Calculated properties

When a sheet of TiSnS4 [C2/m] (1 layer) is calculated with rev-vdW-DF2, the density of states within about 0.2 eV of the Fermi level is 0.133 states/eV per atom.
We ran r²SCAN+rVV10 on a sheet of MoReS4 [Pm] (2 layers) and found that its density of states within about 0.2 eV of the Fermi level is 0.513 states/eV per atom.
We ran GGA-PBE on KTl2Bi [Fm-3m] (remark: doubtful) and found that its density of states within about 0.2 eV of the Fermi level is 0.128 states/eV per atom.
When ZrTe2 [P-3m1] is calculated with DFT-LDA, the density of states within about 0.2 eV of the Fermi level is 0.341 states/eV per atom and the mean Fermi velocity is 5.466 10⁵ m/s.
We ran r²SCAN+D3(BJ)+SOC on a film, in (10-10) orientation, of TaMo3N4 (about 7 Å thick, with As for the outermost N) and found that its density of states within about 0.2 eV of the Fermi level is 0.586 states/eV per atom.
When a (001) slab of FeB-type HfSi [Pnma] (10.5 Å film) is calculated with revPBE, the density of states within about 0.2 eV of the Fermi level is 0.611 states/eV per atom.
We ran GGA-PBEsol on a (100) slab of CaNi2Ge2 [I4/mmm] (6.1 Å film) and found that its density of states within about 0.2 eV of the Fermi level is 0.537 states/eV per atom.
We ran DFT-LDA on a (100) slab of SrRu2As2 [I4/mmm] (8.3 Å film) and found that its density of states within about 0.2 eV of the Fermi level is 0.839 states/eV per atom.
When a (111) slab of L12 Fe3Ni (6.1 Å film) is calculated with revPBE, the density of states within about 0.2 eV of the Fermi level is 1.088 states/eV per atom, the spin polarisation near the Fermi level is -59.87 % and the largest spin moment on one atom is 2.667 μB.
When a (100) slab of ScNbB2 [Pmn21] (7.9 Å film) is calculated with GGA-PBE, the density of states within about 0.2 eV of the Fermi level is 0.451 states/eV per atom.
When the (110) surface of RuO2 [I41/amd] (5.4 Å film) is calculated with GGA-PBEsol, the density of states within about 0.2 eV of the Fermi level is 1.085 states/eV per atom.
We ran r2SCAN meta-GGA on rock-salt TiN and found that its density of states within about 0.2 eV of the Fermi level is 0.413 states/eV per atom and its mean Fermi velocity is 7.244 10⁵ m/s.
When the (110) surface of HfZrC2 [P4/mmm] (4.6 Å film) is calculated with DFT-LDA (remark: doubtful: the k-mesh, or the interpolation on it, may be too coarse), the density of states within about 0.2 eV of the Fermi level is 0.073 states/eV per atom.
We ran PW91 on a (100) slab of rutile VO2 [P42/mnm] (4.5 Å film) and found that its density of states within about 0.2 eV of the Fermi level is 0.375 states/eV per atom, its spin polarisation near the Fermi level is 99.93 % and its largest spin moment on one atom is 1.031 μB.
When the (110) surface of LiPd2Sb [Fm-3m] (6.8 Å film) is calculated with GGA-PBE, the density of states within about 0.2 eV of the Fermi level is 0.373 states/eV per atom.
We ran DFT-LDA on a (100) slab of MnP-type IrSi (5.6 Å film) and found that its density of states within about 0.2 eV of the Fermi level is 0.829 states/eV per atom.